crystal & space group & theory & minimum Pd–Sn interatomic distance [Å] & minimum La–Pd interatomic distance [Å] & nearest-neighbour Pd–Pd distance [Å] \\
\hline
La₂Pd₅Sn₂ & #123 & r2SCAN & 2.61 & 2.96 & 2.96 \\